1. a regular Si-Si bond with added H and F near the interface of SiO2 on Si(001) (model 3), 1.6 Å into the Si from interface 1: r2SCAN (remark: one site in one model; the defect moves or rebonds away from this site; its depth differs with its charge; not checked against measurements) binding energy (positive if bound) relative to a free H atom and a free F atom (charge +1 before and after) 7.71 eV
2. 2H-MoS₂, F–O defect pair (FS–OS), 2H polytype, at the measured lattice, charge -1, Cs symmetry, atom: the defect's F, with 2 Mo and 1 O as neighbours: r2SCAN single-atom (Einstein) wavenumber (stiffest axis, with all other atoms held) 396 cm-1, single-atom (Einstein) wavenumber (middle axis, with all other atoms held) 308 cm-1, single-atom (Einstein) wavenumber (softest axis, with all other atoms held) 246 cm-1
3. amorphous Ga₂O₃, O atom (bonded to 3 Ga; 2.70 Å from the defect) at interstitial H (charge -1; as a hydroxyl; nearest metals Ga at 2.4 Å, Ga at 2.5 Å, Ga at 2.7 Å, Ga at 3.3 Å and Ga at 3.3 Å): HSE06 on r2SCAN geometries (remark: such values missed their lab check; a learned potential made the glass; metals trap two of the electrons; includes a lasting rearrangement of the glass) quadrupole coupling C_Q of ¹⁷O 6.27 MHz
4. bare (111)-oriented aluminum surface, C atom (in C6MoO5; bonded to O and Mo; one of 5 alike) of reacted Mo(CO)6 (split into C6MoO5 (on Al) and O (on Al)), surface coverage 0.91 nm⁻²: RPBE ΔSCF on r2SCAN+rVV10 geometries (remark: not checked against measurements; other products may be lower) core-level C 1s binding-energy shift (relative to C bonded to O and Mo in gaseous hexacarbonylmolybdenum, after adding the adsorbate-free surface's work function) -3.15 eV
5. hydroxylated (101) face of α-cristobalite SiO₂ with 4.9 OH nm⁻² present as single silanols, band of the antisymmetric deformation of CH3 bonded to Si (6 modes per cell) at the reacting site before the step O-SiMe3* + InMe3 → O-InMe2* + SiMe4 (earlier: SiMe3(NMe2) binds at O-H and loses NMe2 as HNMe2), supercell cross-section 1.6 nm²: rev-vdW-DF2 (remark: such values missed their lab check in r2SCAN+rVV10) harmonic wavenumber (intensity-weighted mean) 1414 cm-1
6. 4H-SiC, C–Cl defect pair (CSi–ClC), 4H polytype, charge 0, spin 1/2, on the hexagonal site of C and the quasi-cubic site of Si, about Cs symmetry, nucleus: Si with 4 C at 1.88 to 1.89 Å, 2.65 Å from the atom with the most spin: HSE06 (remark: the isotropic part lacks core polarization) isotropic ²⁹Si hyperfine coupling a -23.4 MHz, axial ²⁹Si hyperfine coupling b (A∥ = a + 2b) -1.14 MHz
7. monoclinic ZrO2 (P21/c), F on O's site next to Ti on Zr's site, charge -1, spin 1, on the O site with 3 Zr at a mean 2.09 Å, about C1 symmetry, nucleus: O with 3 Zr at 2.11 to 2.22 Å and 1 Ti at 2.18 Å, 2.18 Å from the atom with the most spin: r2SCAN on HSE06 geometries (remark: in a test radical the isotropic part was over 25% off the all-electron value) isotropic ¹⁷O hyperfine coupling a -0.33 MHz, axial ¹⁷O hyperfine coupling b (A∥ = a + 2b) -1.62 MHz
8. β-Si3N4(0001) with 6.0 NH2 and 6.0 NH per nm², band of the umbrella of CH3 bonded to N (2 modes per cell) at the reacting site after the step N-Hf(NH2)(NMe2)2* + NH3 → N-Hf(NH2)2(NMe2)* + HNMe2 (earlier: Hf(NMe2)4 binds at N-H and loses NMe2 as HNMe2, then NH3 replaces the grafted group's NMe2 with NH2, releasing HNMe2), 1.5 nm² cell: PBEsol (remark: such values missed their lab check in r2SCAN+rVV10; another conformer than in r2SCAN+rVV10; the product may have lower forms) harmonic wavenumber (intensity-weighted mean) 1387 cm-1